Compound & Space group & Functional & Result \\
\hline
HfNCl & Pmmn & r²SCAN+D4 & density-of-states mass of the electrons 1.61 mₑ; electrons' least distance to the next band, among the states near their edge 0.71 eV; electron mass in the lightest direction 0.33 mₑ; electrons' distance to the next band at their edge 0.79 eV; density-of-states mass of the holes 1.48 mₑ; holes' least distance to the next band, among the states near their edge 1.06 eV \\
yttrium oxide iodide & No. 129 & r²SCAN+D4 & density-of-states mass of the electrons 6.00 mₑ; electrons' least distance to the next band, among the states near their edge 0.00 eV; electron mass in the lightest direction 1.29 mₑ; electron mass in the heaviest direction 2.29 mₑ; electrons' distance to the next band at their edge 0.01 eV; density-of-states mass of the holes 3.88 mₑ \\